DFT results

At the r2SCAN+U level, Ca2WO5 [P21] (temperature: 300) shows a lattice thermal conductivity along c at 300 K by the Boltzmann equation in r2SCAN+U of 2.16 W/(m K).
At the r²SCAN level, GaAl$_2$C [P3m1, no. 156] shows a spin polarisation of the current, negative for the minority spin of 0.00 %, a lowest plasma frequency of any direction of 2.85 eV, a highest plasma frequency of any direction of 6.34 eV, a resistivity times mean free path of 19.2 10⁻¹⁶ Ω m², a resistivity times mean free path, along the best axis of 14.9 10⁻¹⁶ Ω m² and a resistivity times mean free path, along the worst axis of 46.2 10⁻¹⁶ Ω m².
According to r²SCAN, YZr$_4$C$_4$O [I4/m, no. 87] (spin-orbit: if heavy) has a resistivity at 300 K of a square wire 8 nm wide in r2SCAN, with any correction for spin-orbit coupling of 25.4 μΩ cm.
According to phonons alone in r2SCAN, at 300 K, Zr$_2$CO [R$\bar{3}$m, no. 166] (spin-orbit: if heavy) has a phonon-limited resistivity at 300 K of 16.91 μΩ cm and a mean free path of electrons at 300 K in r2SCAN, with any correction for spin-orbit coupling of 7.6 nm.
At the r²SCAN level, SrOsO$_3$ [Pnma, no. 62] shows a density of 8.77 g/cm³, an energy above competing phases of 70 meV/atom, a cohesive energy of 5.60 eV/atom and a states at Fermi level of 0.22 per eV per atom.
At the r²SCAN level, AgAs$_2$ [P2$_1$/c, no. 14] (temperature: 300) shows a lattice thermal conductivity in its best direction at 300 K by the Boltzmann equation in r2SCAN of 1.21 W/(m K), a mean lattice thermal conductivity with one isotope of each element at 300 K by the Boltzmann equation in r2SCAN of 0.93 W/(m K), a share of the heat-carrying phonons' scattering that is by four-phonon collisions at 300 K by the Boltzmann equation in r2SCAN of 15.3 %, a free path beyond which half of the heat is carried at 300 K by the Boltzmann equation in r2SCAN of 28.3 nm, a lattice thermal conductivity along a at 300 K by the Boltzmann equation in r2SCAN of 0.95 W/(m K) and a lattice thermal conductivity along b at 300 K by the Boltzmann equation in r2SCAN of 0.85 W/(m K).
At the HSE level, Rb$_3$BSe$_3$ [P6$_3$/m, no. 176] shows a theoretical least direct gap of 2.74 eV, a density of 3.13 g/cm³ and an energy above competing phases of 43 meV/atom.
At the r²SCAN level, CoPt8 [I4/mmm] shows a magnetic moment of 0.48 μB/atom.
At the HSE level, BiSn$_4$PTe$_4$ [Cm, no. 8] shows a theoretical least direct gap of 0.29 eV.
According to r2SCAN+D4, HfNbBi$_2$ [P4/nmm, no. 129] has a formation energy of -0.17 eV/atom.
At the r²SCAN level, the (311) surface of TaZn3 [Pm-3m] shows a surface energy of 2.25 J/m2.
According to r2SCANh, sodium auride [Fm$\bar{3}$m, no. 225] has an electronic permittivity of 7.57, a lowest optical vibration at Γ of 149 cm⁻¹ and a highest vibration at Γ, with the longitudinal shift of 175 cm⁻¹.
At the r²SCAN level, Fe$_2$Co [P$\bar{3}$m1, no. 164] shows a density of 8.23 g/cm³, an energy above competing phases of -1 meV/atom, a cohesive energy of 4.85 eV/atom and a states at Fermi level of 0.27 per eV per atom.
According to HSE, LiBiS$_2$ [R$\bar{3}$m, no. 166] has a theoretical least direct gap of 2.02 eV.
At the phonons alone in r2SCAN, at 300 K level, ScNb$_3$Tc$_2$Ru$_2$H [P4/mmm, no. 123] (spin-orbit: if heavy) shows a phonon-limited resistivity at 300 K in r2SCAN, with any correction for spin-orbit coupling of 29.50 μΩ cm and a mean free path of electrons at 300 K in r2SCAN, with any correction for spin-orbit coupling of 7.6 nm.
According to r2SCAN+U+rVV10, LiCuO$_2$ [I4$_1$/amd, no. 141] has a formation energy of -1.23 eV/atom.